According to optB88-vdW//rev-vdW-DF2, the elementary step *Hf(NH$_{2}$)Cl$_{2}$ → *Hf(HCl)(NH)Cl on the Hf/N-terminated (100) surface of HfN (remark: this method puts whole depositions too far uphill) has a ΔE of reaction with adsorbates at infinite separation of 2.15 eV.

According to optB88-vdW//rev-vdW-DF2, the reaction HCO* → CO* + H* on Al-terminated D023-ZrAl$_{3}$(110) (remark: not checked against measurements) has a ΔE of reaction with adsorbates at infinite separation of 0.31 eV.

At the r²SCAN+rVV10 level, the ligand transfer O* + SOBr2 → O-SOBr* + Br*, which hands Br to a top In atom (originally bonded to 5 O) on bare bixbyite In2O3(111) (1.78 nm² cell) (remark: not checked against measurements; the ligand ends on another atom) shows a reaction energy relative to the separated reactants, at the most favorable site found of -2.96 eV.

At the r²SCAN+rVV10//rev-vdW-DF2 level, the reaction CH3C(C)NH2* → CH3C(C)NH* + H* on Pt(111) (remark: not checked against measurements) shows a ΔE of reaction with adsorbates at infinite separation of 0.46 eV.